DFT results

Within PBE, GeSiO$_4$ (P2$_1$) is found to have a theoretical band gap of 4.18 eV.
In experiments on unstrained WSe2 (layer-type, P63/mmc), the band gap is 1.2 eV. Within r2SCAN0, 2H-tungsten diselenide (P6$_3$/mmc) (+1% biaxial strain in the (0001) plane) is found to have a theoretical band gap of 2.09 eV.
Within PBE0, Zn$_6$GaAl$_3$O$_{12}$ (Cm) (-2% uniaxial strain along [001]) is found to have a theoretical band gap of 3.89 eV.
TiVCN (R3m) was studied in rev-vdW-DF2, where its theoretical band gap equals 0.00 eV.